crystal & space group & system & theory & remark & result \\
\hline
NbSi₂(101̄2) slab with one Br atom substituted at the Nb site 0.7 Å below its Si-terminated surface & - & Br relaxes off the site & r2SCAN+rVV10 on rescaled rev-vdW-DF2 geometries & the same calculation in rev-vdW-DF2 missed its lab check on pure metals; a host atom moved far off its site & substitution energy (Br taken from gaseous HBr minus ½ H2, Nb returned to solid Nb) 0.81 eV \\
wurtzite GaN with La on 33.3% of the cation sites & - & (0001) film at -3% biaxial strain, one quasi-random Ga32La16N48 cell, single domain & r2SCAN+rVV10 & this method missed its lab check; functionals disagree widely & piezoelectric constant d33,f of a clamped film (along its normal) -2.72 pm/V \\
OSG (SiCOH) with two methyl groups per three Si atoms (modeled as Si₂₇C₁₈O₄₅H₅₄) & - & one H2O molecule, at one cell's bottleneck, centred 2 Å from the nearest atom of the undisturbed glass, closest contact H to H 2.08 Å & r2SCAN+rVV10 & the glass is a bond-switching model; a lower path may be missing & length of the hop over the barrier 4.7 Å; largest net move of an atom of the glass in the hop over the barrier 0.6 Å; barrier of that single hop from its shallower side (at coarser settings) 0.32 eV; barrier of that single hop from its deeper side (at coarser settings) 0.50 eV \\
MoO(N(CH₃)₂)* → MoO* + N(CH₃)₂* on the Mo(111) surface & - & - & rev-vdW-DF2 & this method missed its lab check & activation barrier from the adsorbed reactant 0.65 eV \\
CF₄ adsorbed at the bare (1̄11) face of monoclinic HfO₂ & - & coverage 0.76 per nm², intact & r2SCAN+rVV10 & not checked against measurements & adsorption energy (negative if bound) -0.43 eV \\
a-InGaZnO (In:Ga:Zn = 2:3:1) with one O atom replaced by N & - & at an O site originally bonded to Ga at 1.81 Å, Ga at 1.87 Å, In at 2.25 Å & HISS & a learned potential made the glass; not checked against measurements, and a related check on crystals missed; one site in one model & transition level below conduction band (+1/-1) 1.59 eV; transition level above valence band (+1/-1) 1.98 eV \\
Ti₂AlC & P6₃/mmc & Ti-site Mo & r²SCAN & - & Bader charge of Mo 0.44 e; magnetic moment of Mo 0.0 μB; relaxation volume -2.7 Å³; shortest Mo-C distance 2.11 Å \\
amorphous SiO₂ with 4.1×10¹⁴ OH/cm² & - & reaction O-[C3H9Si]* + AlEt3 → O-AlEt2* + [C3H9Si]Et (AlEt3 = triethylaluminium) at a full inhibitor layer of (dimethylamino)trimethylsilane (bound by SiMe3(NMe2) + H* → SiC3H9* + C2H7N; 2.8 per nm²), less one molecule per cell,, 1.45 nm² cell, gas at 10 Pa & transition-state theory on optB88-vdW//r2SCAN+rVV10 & not checked against measurements; one patch of a glass that a learned potential made; the slab has a lower form; with estimated vibrations & log10 of the rate constant of the reaction from the adsorbed state in s⁻¹ (250 °C) -10.7 \\
breaking of the Ge-Si bond in a cluster model of SiGe, Ge(SiH₃)(OH)₂-SiH₃, on reaction with H₂F₃⁻ in the aqueous phase & - & 3 further explicit waters, etchant at 1 mol/L, direct path with no adduct & ωB97M-V/SMD//B3LYP-D4 & this method missed its lab check; ωB97M-V's barriers for Ge and SiGe are far above those from measured etch rates & gas-phase electronic part of the Gibbs energy barrier at 25 °C 16.2 kJ/mol; continuum solvation part of the Gibbs energy barrier at 25 °C 55.3 kJ/mol; zero-point part of the Gibbs energy barrier at 25 °C 6.3 kJ/mol; thermal enthalpy part of the Gibbs energy barrier at 25 °C -3.0 kJ/mol; entropic (-TΔS) part of the Gibbs energy barrier at 25 °C 62.0 kJ/mol \\
HfCl₄ adsorbed on OH-terminated amorphous InGaZnO₄ (6.9 OH nm⁻²) & - & coverage 0.86 per nm², intact & r2SCAN+rVV10 & one small patch, and a learned potential made the glass; the surface is metastable, as it has a lower form; a bond of the surface opens & net Bader charge on the adsorbate -0.19 e; vacuum level shift on adsorption 1.43 eV \\
gaseous Re(NH2) & - & name: amidorhenium & B2GP-PLYP-D3(BJ)//ωB97X-D3(BJ) & not checked against measurements & vertical ionization energy 7.24 eV; adiabatic ionization energy 7.20 eV; vertical electron affinity 0.47 eV \\
aqueous-phase ligand exchange [Fe(C₆H₄O₂)(H₂O)₄]⁺ + C₆H₄O₂²⁻ → [Fe(C₆H₄O₂)₂(H₂O)₂]⁻ + 2 H₂O & - & ligand, in any protonation state: catecholate & LC-ωPBE-D3(BJ)/SMD//B3LYP-D4 with no outer waters & the same calculation in ωB97M-V/SMD missed its lab check; the method's mean absolute error on like measurements is 8.8 log units; a ligand is largely a radical, so the oxidation state is only formal & log10 of the binding constant at 25 °C 26.8 \\
h-BN on monolayer MoS2 & - & B atom (bonded to 3 N at 1.44 Å; 1.8 Å into the h-BN from the interface) in a stack & PBEsol ΔSCF on HSE06+D3(BJ) geometries & atoms' shifts narrowly missed their lab check; one small model of the interface & core-level B 1s binding-energy shift (relative to the mean line inside the h-BN) -0.08 eV; initial-state part of the B 1s shift (relative to the mean line inside the h-BN) 0.00 eV; final-state (screening) part of the B 1s shift (relative to the mean line inside the h-BN) -0.08 eV \\
surface reaction Si(CH₃)(OC(CH₃)(CHC(CH₃)(O)))(ads) → SiOC(CH₃)(CHC(CH₃)(O))(ads) + CH₃(ads) on Ni(111) & - & - & rev-vdW-DF2 & not checked against measurements & reaction energy (each species adsorbed separately) 0.61 eV \\
gas-phase dissociative ionization e⁻ + MgEtCl → MgEt + Cl⁺ + 2 e⁻ & - & - & B2GP-PLYP-D3(BJ)//ωB97X-D3(BJ) & not checked against measurements & thermochemical threshold energy at 0 K 17.70 eV \\
the gas-phase dissociative ionization e⁻ + InF3(NCMe) → InF3 + MeCN⁺ + 2 e⁻ & - & NCMe: acetonitrile & ωB97M-V//ωB97X-D3(BJ) & not checked against measurements & thermochemical threshold energy at 0 K 12.99 eV \\
gas-phase reaction SbH2(iBu) → SbH2 + iBu & - & - & CCSD(T)//PBE0-D3(BJ) & - & bond dissociation enthalpy at 298 K 230.4 kJ/mol \\
amorphous In-Zn-O with In:Zn = 1:5 & - & Zn atom (bonded to 4 O; 2.07 Å from the defect) at an O vacancy (charge +2; the missing O was bonded to 4 Zn; nearest metals Zn at 1.9 Å, Zn at 2.0 Å, Zn at 2.1 Å, Zn at 2.5 Å and Zn at 2.9 Å) & r²SCAN & such values missed their lab check; a learned potential made the glass & quadrupole coupling C_Q of ⁶⁷Zn 26.5 MHz; field-gradient asymmetry η 0.71 \\
reaction Ti(CH3CH(CH3)O)4(g) + 3 SiH3Cl(g) → TiSi2(s) + SiHCl3(g) + 4 CH3C(CH3)O(g) + 6 H2(g) & - & - & RPBE//rev-vdW-DF2 & this method missed its lab check, putting depositions too far uphill & electronic reaction energy 4.30 eV; reaction free energy with each gas at 1 bar (200 °C) -1.08 eV; reaction free energy with each gas at 1 bar (300 °C) -2.03 eV; reaction free energy with each gas at 1 bar (400 °C) -2.98 eV \\
second transition state in the aqueous cleavage of the Si-Si bond of SiH2(OH)-SiH2PH2 (a cluster model of phosphorus-doped silicon) by HF & - & 3 further explicit waters, etchant at 1 mol/L, associative path; at this point: Si-Si breaks and 2 H transfers & B3LYP-D4/C-PCM & - & Si-Si distance (bond to the leaving group) 3.479 Å; magnitude of the imaginary frequency 86 cm-1 \\
aqueous reaction of H₃PO₄ with Si(NH₂)₂(OH)–NH₂ (a molecular model of silicon nitride) to cleave the Si–N linkage & - & 3 further explicit waters, etchant at 1 mol/L, an alternative to the lowest path found, associative path & LC-ωPBE-D3(BJ)/SMD//B3LYP-D4 & this method missed its lab check; ωB97M-V's Si-N barriers are far below those from measured etch rates & Gibbs energy barrier at 25 °C (largest rise from the reactants or any minimum reached first) 48.5 kJ/mol \\
an adlayer of atomic F on Ru/Si-terminated CsCl-type RuSi(110) & - & 0.97 nm² cell & rev-vdW-DF2 & - & work function (1.0 per nm²) 5.47 eV; mean Bader charge per adsorbate (1.0 per nm²) -0.87 e; work function (4.1 per nm²) 6.26 eV; mean Bader charge per adsorbate (4.1 per nm²) -0.85 e; work function (6.2 per nm²) 6.66 eV; mean Bader charge per adsorbate (6.2 per nm²) -0.84 e \\
[ZrF₃(OH)₂(H₂O)]⁻ anion in water & - & octahedral, singlet & B3LYP-D4/C-PCM with no outer waters & - & shortest bond length from Zr to F 2.022 Å; longest bond length from Zr to F 2.043 Å; shortest bond length from Zr to hydroxide 2.017 Å; longest bond length from Zr to hydroxide 2.044 Å; bond length from Zr to water 2.396 Å \\
single Y atom on suspended single-layer 1H-WS₂ with one V_S in the top face & - & at the transition state for passing through & r2SCAN+rVV10 & - & height above the sheet's mid-plane -0.60 Å; Bader charge of Y 1.56 e; Hirshfeld moment of Y 0.19 μB; net spin moment 1 μB; shortest Y-S distance 2.41 Å; shortest Y-W distance 2.56 Å \\
antipolar orthorhombic (Pbca) ZrO₂ doped with 6.25 cat.% Y, charge-compensated by oxygen vacancies on 1.56% of the O sites & - & clamped to the polar phase's (001) plane at +2% biaxial strain, in its own lowest orientation, one quasi-random Zr30Y2O63 cell & HSE06 on r2SCAN+rVV10 geometries & not checked against measurements & highest filled level relative to the polar Pca21 film's (aligned at the anions) -0.10 eV; lowest empty level relative to the polar Pca21 film's (aligned at the anions) 0.06 eV \\
interstitial H atom in the vicinity of the a-HfO₂/a-In₃GaZn₂O₈ interface & - & 3.0 Å into the amorphous In3GaZn2O8 from interface 1, bonded to 1 O at charge +1, bonded to 2 O at charge -1 & HSE06 & one site in one model; shallow levels aren't counted & stable charge across the gap of amorphous In3GaZn2O8 1 e \\
O₂ adsorbed on the N/Ti termination of TiN(100) & - & - & optB88-vdW//rev-vdW-DF2 & the same calculation in rev-vdW-DF2 missed its lab check on binding energies & harmonic free energy of adsorption at 10 Pa (200 °C) -1.94 eV; harmonic free energy of adsorption at 10 Pa (300 °C) -1.69 eV; harmonic free energy of adsorption at 10 Pa (400 °C) -1.44 eV \\
gaseous GeH2(OH2)⁺ & - & doublet, cation of: aquadihydridogermanium & ωB97X-D3(BJ) & - & zero-point energy 1.070 eV; lowest harmonic wavenumber 172 cm-1; highest harmonic wavenumber 3837 cm-1 \\
the (011) twin boundary in monoclinic ZrO2 & - & - & r²SCAN & may depend on the cell's size & shortest O-O distance 2.48 Å; shortest O-Zr distance 2.00 Å; shortest Zr-Zr distance 3.29 Å \\
the gas-phase reaction RuCp(allyl)(CO) → RuCp(allyl) + CO & - & - & a collision-limit estimate on ωB97M-V//PBE0-D3(BJ) & not checked against measurements & log10 of an upper bound on the high-pressure rate constant in s⁻¹ (200 °C) -2.5; log10 of an upper bound on the high-pressure rate constant in s⁻¹ (300 °C) 1.1; log10 of an upper bound on the high-pressure rate constant in s⁻¹ (400 °C) 3.6 \\
reaction chd* → cyclo[CH2CHCHCHCHCH]* + H* on Al-terminated γ-TiAl(110) & - & chd: 1,3-cyclohexadiene & r2SCAN+rVV10//rev-vdW-DF2 & not checked against measurements; the slab's lower magnetic state isn't used & reaction energy (each species adsorbed separately) -0.33 eV \\
metathesis reaction MoBr₄ + BH₃ → MoHBr₃ + BH₂Br in the gas phase & - & - & CCSD(T)//ωB97X-D3(BJ) & not checked against measurements & reaction enthalpy at 298 K 27.5 kJ/mol \\